Simulation summary

According to DFT-HSE06, silver manganese fluoride (Ag2MnF6) [No. 12] has a largest spin moment on one atom of 2.745 μB. At the HISS level, C4H12Br4CuN2 [C2/c] shows a largest spin moment on one atom of 0.608 μB. According to B1WC, iron oxychloride (FeOCl) [No. 13] (at the lattice parameters of FeOBr) has a largest spin moment on one atom of 4.019 μB. At the optB86b-vdW level, manganese telluride (MnTe) [No. 119] shows a largest spin moment on one atom of 4.037 μB. In experiments on MnTe (NiAs type, P63/mmc), the ordered moment is 5 μB (for Mn). According to DFT-HSE06, barium strontium cobalt oxide (BaSrCo4O8) [No. 147] (uniaxial [0001] strain of -3%) has a largest spin moment on one atom of 2.917 μB. At the DFT-HSE06 level, CuZn2P2O8 [P-1] (-2.4% biaxial strain in the (100) plane) shows a largest spin moment on one atom of 0.758 μB, an energy relative to the unstrained cell of 7.040 meV/atom and a mean in-plane stress, positive in tension of -4.008 GPa. According to HSE06+D3(BJ), CuSiO3 [Pmma] (remark: not the ground state) has a largest spin moment on one atom of 0.752 μB. At the r²SCAN+SOC level, Cr2Se2ClI [No. 25] shows a largest spin moment on one atom of 3.153 μB and a largest orbital moment on one atom, in size of 0.020 μB. At the DFT-HSE06 level, Mn3HgS2Te2 [No. 8] (at the lattice parameters of HgZn3S2Te2) shows a largest spin moment on one atom of 4.519 μB. According to HSE06+D3(BJ), C8H20AsLiO4 [No. 15] (at 6 GPa) has a largest spin moment on one atom of 0.769 μB. According to DFT-r2SCAN, thallium cadmium chromium bromide (TlCdCrBr6) [No. 149] has a largest spin moment on one atom of 2.816 μB. At the DFT-HSE06 level, SrV10O15 [Cmce] (remark: doubtful) shows a largest spin moment on one atom of 1.844 μB.